DFT results

We ran PBEsol ΔSCF on r2SCAN geometries on chlorine substituting for oxygen paired with strontium substituting for zirconium (Cl_{O}–Sr_{Zr}) in monoclinic ZrO2 (charge -1, on the O site with 3 Zr at 2.05 to 2.16 Å, atom: Cl with 4 Zr at 2.45 to 3.27 Å, 9 O at 2.60 to 3.02 Å and 1 Sr at 2.75 Å, part of the defect) (remark: such values missed their lab check, which had only other elements) and found that its Cl 2p core-level shift with respect to Cl_O in the +1 charge state is -0.55 eV.